| compound | case | functional | remark | result |
|---|---|---|---|---|
| a-SiO2 at a surface coverage of 4.1 OH/nm² | reaction O-H* + O-Sn(OH)3* → (O)2Sn(OH)2* + H2O (condensation; following O-H* + SnCl4 → O-SnCl3* + HCl and then O-SnCl3* + H2O → O-SnCl2(OH)* + HCl and then O-SnCl2(OH)* + H2O → O-SnCl(OH)2* + HCl and then O-SnCl(OH)2* + H2O → O-Sn(OH)3* + HCl; the grafted Sn is bonded to one O and one OH of the surface), simulation cell of area 1.45 nm² | HSE06-D3(BJ)//r²SCAN+rVV10 with a CCSD(T) cluster correction | not checked against measurements; one patch of a glass that a learned potential made | activation energy 0.47 eV; reverse energy barrier from the product state before desorption 0.82 eV; overall energy barrier including desorption (largest rise from any state to a subsequent one) 0.79 eV |
| otherwise hydrogen-terminated Si(001)-2×1 surface | reaction Br* + H* → HBr(g) (recombinative desorption) at facing atoms of two dimer rows (Si-Br and Ge-H), simulation cell of area 2.36 nm² | RPBE//r²SCAN+rVV10 | r2SCAN+rVV10 missed its lab check on barriers; no saddle was found | activation energy 2.51 eV |
| H-Ge(111) surface with each top Ge atom singly terminated | etch step (*Ge)SiHF2 → *GeH + SiF2(g) (SiF2 leaving), in-plane cell area of 1.25 nm² | HSE06-D3(BJ)//r²SCAN+rVV10 with a ωB97M-V cluster correction | r2SCAN+rVV10 missed its lab check on barriers | energy barrier 2.55 eV |
| β-Si3N4(0001) terminated with 6.0 NH2 and 6.0 NH groups per nm² | reaction N-H* + Ti(C5Me5)(OMe)3 → N-Ti(C5Me5)(OMe)2* + MeOH (first ligand exchange), simulation cell of area 1.50 nm² | HSE06-D3(BJ)//r²SCAN+rVV10 | r2SCAN+rVV10 missed its lab check on barriers | energy barrier relative to the adsorbed reactants 1.42 eV; transition state energy E_TS referenced to the non-interacting reactants 0.43 eV; reverse energy barrier from the product state before desorption 0.98 eV; overall energy barrier including desorption (largest rise from any state to a subsequent one) 1.42 eV |
| (100) silicon with a 2×1 dimer reconstruction and every dimer atom singly H-terminated | etch step (*Si)2(*SiH)SnH + H2O2(g) → (*Si)(*SiH)SnH(OH) + *Si(OH) (H2O2 breaking the Sn-Si back bond; Sn in place of the reacting Si atom), in-plane cell area of 1.18 nm² | HSE06-D3(BJ)//r²SCAN+rVV10 | r2SCAN+rVV10 missed its lab check on barriers; a lower path may exist; its electronic state is in doubt; the saddle may be that of another motion | activation barrier relative to the adsorbed reactants 1.44 eV; transition state energy E_TS referenced to the free reactants 1.16 eV; reverse activation energy 4.73 eV; overall activation energy (maximum energy increase from any state to any subsequent state) 1.44 eV |